Compound & Symmetry & System & Method & Remark & Result \\
\hline
CaCrF6 & R-3 & neutral F vacancy, 32-atom cell, from the pure elements & PBEsol & - & defect formation enthalpy ΔH$_f$ 3.1 eV \\
YCo2AlC & Cmcm & (100) surface, 3.8 Å film & HSE06 & - & WF 3.9 eV \\
monoclinic N$_2$Sc$_4$Se$_3$(010) surface & C2/m, monoclinic & thickness t = 5.5 Å & PBEsol & - & ionization potential (IP) 4.3 eV \\
tetragonal GaMgPt$_5$ & P4/mmm, tetragonal & As$_\text{Ga}$, on 1 of 4 sublattice sites & AM05 & - & density of states N(E) averaged over approximately E$_F$ ± 0.4 eV 0.724 states/eV per atom \\
majindeite (Mg$_2$Mo$_3$O$_8$) & - & In$_\text{Mo}$, on 1 of 6 sublattice sites & r2SCAN & doubtful: the reference from which the result counts may be unsound & ΔE$_{sub}$ 2.6 eV \\
tetragonal RuTa$_2$(001) surface & I4/mmm, tetragonal & thickness t = 14.5 Å & HSE06 & - & computed energy band gap 0.0 eV \\
orthorhombic FeK$_2$NaO$_3$ & Cmme, orthorhombic & S$_\text{O}$ (next to 1 Fe), on 1 of 12 sublattice sites & optB88-vdW & - & computed maximum bandgap in the neighbourhood of the Fermi energy 1.412 eV; computed energy separation between the highest filled and lowest empty states 1.412 eV \\
trigonal B$_2$La$_3$Pt$_9$Zn & P$\bar{3}$m1, trigonal & Cl$_\text{B}$, on 1 of 4 sublattice sites & r2SCAN+SOC & - & density of states N(E) averaged over approximately E$_F$ ± 0.4 eV 0.260 states/eV per atom \\
tetragonal Cs$_2$S$_4$U & I4/mmm, tetragonal & Ta$_\text{U}$, on 1 of 5 sublattice sites & PBEsol & - & cell parameter a 5.104 Å; unit-cell edge length c 17.10 Å; average distance from the dopant site to its 6 nearest neighbors 2.436 Å; ΔV$_{atom}$/V$_{atom}$ -2.181 % \\
orthorhombic Al$_3$Co$_2$Ni$_3$ & Amm2, orthorhombic & - & r2SCAN & doubtful: it includes the strain energy of another functional's geometry & formation energy per atom -0.5 eV atom⁻¹ \\
hexagonal Co$_2$Ir & P$\bar{6}$m2, hexagonal & - & r2SCAN & not the ground state; doubtful & softest optical mode frequency at q = 0 (negative if unstable) 58.36 cm⁻¹ \\
BaBi4O6Br2 & I4/mmm & neutral O vacancy (next to 4 Bi), 26-atom cell & LDA & - & density of states N(E) averaged over approximately E$_F$ ± 0.4 eV 0.237 states/eV per atom \\